With r2SCAN, we obtain for an As vacancy with 2 added F near the interface of Al2O3 on As-terminated GaAs(001) (0.7 Å below the upper Al2O3/As-terminated GaAs(001) interface (interface 1), in the GaAs) (remark: one site in one model; the defect moves or rebonds away from this site; includes a wider rearrangement of the stack; not checked against measurements) a binding energy (positive if bound) relative to 2 separate atoms of interstitial F 8.9 Å into the GaAs (Fermi level at the VBM of GaAs) of 7.61 eV.